{"compound": "Ge", "space_group": "Fd3̄m, cubic", "system": "under a constant hydrostatic tension of 2 GPa, in tension along [100], other stresses relaxed, stress and strain counted from the hydrostatic state", "method": "DFT-r2SCAN", "bond length d of the most stretched Ge–Ge pair at a tensile strain of 12.5% [Å]": 2.563, "bond length d of the most stretched Ge–Ge pair at a tensile strain of 15% [Å]": 2.583, "bond length d of the most stretched Ge–Ge pair at a tensile strain of 17.5% [Å]": 2.602, "bond length d of the most stretched Ge–Ge pair at a tensile strain of 20% [Å]": 2.622, "bond length d of the most stretched Ge–Ge pair at a tensile strain of 22.5% [Å]": 2.642, "bond length d of the most stretched Ge–Ge pair at a tensile strain of 25% [Å]": 2.664}